Si(111), with one CH3 on each top Si atom, one impact of a neutral 25 eV Ar atom, incident along the normal, on a line that passes 1.03 Å from H 2.3 Å above the top and 1.30 Å from H 2.3 Å above the top, slab at 0 K, depths below the host's highest atom, negative above it; r2SCAN molecular dynamics (remark: one trajectory, not a mean); distance from the projectile to its nearest atom (at 416.4 fs): 2.47 Å